Simulation summary

HSE06 on r2SCAN geometries run on AsGa (No. 216), slip by 1/2[1-10] on (111), in the shuffle set, under 2% tensile biaxial strain in the plane (remark: not checked against measurements; the cell has little or no gap) finished: γus (normal and lateral relaxation) = 1280 mJ/m²